Calculated properties

Within RPBE//r²SCAN+rVV10, the reaction Hf* + 4 F* + 4 SiH4(g) → Hf vacancy + HfH4(g) + 4 SiH3F(g) at a top Hf atom (originally bonded to 6 F; already out on the surface, 6.3 Å from its lattice site) on HfO<sub>2</sub>(-111) (monoclinic, fluorinated surface, 18.3 F/nm²) (for a reconstructed variant of the surface, lateral cell area 1.31 nm²) (remark: r2SCAN+rVV10 missed its lab check on which materials etch; the last uptake includes an O atom's return to its site; the surface has many rebuilt forms, and lower ones may exist; the surface is metastable, as it has a lower form) is found to have an overall reaction energy, normalised to the number of atoms removed of 5.95 eV.